Computed values

| Formula | Functional | Remark | Closest Ag separation at the diffusion saddle point (lowest-barrier hop) [Å] | Height h at the TS of the most favorable hop, above the top atom of the clean surface [Å] | Bader charge at the saddle point for the most favorable hop [e] | abs(ms) of the adatom from Hirshfeld partitioning, saddle point of the lowest-barrier hop [μB] |
|---|---|---|---|---|---|---|
| one Ir atom adsorbed on the Ag(111) slab with an applied equibiaxial tensile strain of 3% | r2SCAN+rVV10 | functionals disagree on its spin | 2.58 | 1.79 | -0.27 | 1.62 |